Computed values

Within HISS + one-dimensional multiphonon theory with HSE06 coupling, the point defect F_i in monoclinic zirconium dioxide in P21/c (total magnetization (μB): 2 for q = +1, 1 for q = 0, metastable minimum for q = 0) (remark: the same atoms are lower as another defect; the host also self-traps holes; from an extrapolated curve; near or past the s-wave limit, so it only shows fast capture; such values missed their lab check badly, and real capture can be far faster) is found to have a σ_p (direct multiphonon, 300 K, q = 0) of 2.3e-14 cm².

The Na_i–Pt_Si center in silicon (net magnetization 1 μB (q = +2), 0 μB (q = +1)) was studied in HISS + one-dimensional multiphonon theory with HSE06 coupling (remark: the spin is unsure; the pair isn't bound at some charges; the carrier changes its orbital on the way; such values missed their lab check badly, and real capture can be far faster), where its σ_p (direct multiphonon, 300 K, q = +1) equals 4.6e-16 cm².